Mn3O4 (Fd-3m): theory against experiment

Lattice constant a: lab: 8.64 Å (cubic spinel (β), 1543 K) | calculated: PBEsol 8.203 Å